With hybrid DFT (HSE06), we obtain for N at an interstitial site (N_i) in alpha-quartz SiO2 in P3221, no. 154 (N↑ − N↓ equivalent to 1 μB at q = -2 and 0 μB at q = -3, higher-lying local minimum at q = -2) (remark: one charge is never the lowest (negative U); an unsure charge correction; one vibration describes it poorly; such values missed their lab check) a S (q = -2, from the q = -3 geometry) of 45, an effective mode energy in charge state -2, one-dimensional -2/-3 configuration coordinate of 32 meV, a S (q = -3, from the q = -2 geometry) of 91, an effective mode energy in charge state -3, one-dimensional -2/-3 configuration coordinate of 24 meV and an emission FWHM at 0 K for hole capture in charge state -3 of 0.51 eV. With DFT (r2SCAN), we obtain for N at an interstitial site (N_i) in monoclinic HfO2 (N↑ − N↓ equivalent to 0 μB at q = +1 and 1 μB at q = 0, higher-lying local minimum at q = +1) (remark: a lower electronic state was found; one vibration describes it poorly; from an extrapolated curve; such values missed their lab check) a S (q = 0, from the q = +1 geometry) of 140.